Calculated properties

amorphous SiO2 with a surface OH density of 4.1 nm⁻², C atom (bonded to 3 H and N; one of 4 alike) of intact adsorbed Hf(NEtMe)4, coverage 0.69 per nm²
functional: r²SCAN ΔSCF on r²SCAN+rVV10 geometries
remark: not checked against measurements; one small patch, and a learned potential made the glass; the surface is metastable, as it has a lower form; at best metastable, as a reacted form is lower
core-level C 1s binding-energy shift (relative to C bonded to 3 H and N in gaseous Hf(NEtMe)4): 0.09 eV
initial-state part of the C 1s shift (relative to C bonded to 3 H and N in gaseous Hf(NEtMe)4): 0.57 eV
final-state (screening) part of the C 1s shift (relative to C bonded to 3 H and N in gaseous Hf(NEtMe)4): -0.48 eV

amorphous oxide with a metal composition of In:Ga:Zn = 2:3:1, In atom (bonded to 5 O and 1 H; to 6 O without the defect; 1.86 Å from the defect) at an O vacancy holding one H (charge -1; as H on metal; the missing O was bonded to 2 In and 1 Ga; nearest metals Ga at 1.8 Å, In at 2.2 Å, In at 2.2 Å, Ga at 3.4 Å and In at 3.5 Å)
functional: r²SCAN
remark: such values missed their lab check, which had only other elements; a learned potential made the glass; it may ionize in a larger cell; metals trap two of the electrons, and in HSE06 such forms are almost never as stable as charge +1; includes a lasting rearrangement of the glass
quadrupole coupling C_Q of ¹¹⁵In: -203 MHz
field-gradient asymmetry η: 0.02

wurtzite AlN with 8.33% Zn and 8.33% Hf on the cation sublattice, (0001) film at 0% biaxial strain, one quasi-random Al40Zn4Hf4N48 cell
functional: LDA
remark: the same calculation in HSE06 missed its lab check
theoretical band gap (counting any defect levels): 2.5 eV

Mo(110): cyclo[C(CH2CH2)CHCHCHCH]* → cyclo[C(CHCH2)CHCHCHCH]* + H*
functional: harmonic transition-state theory on RPBE//rev-vdW-DF2
log10 of the forward rate constant in s⁻¹ (200 °C): 11.8
log10 of the forward rate constant in s⁻¹ (300 °C): 12.0
log10 of the forward rate constant in s⁻¹ (400 °C): 12.1
log10 of the backward rate constant in s⁻¹ (300 °C, per site at unit coverages): 3.9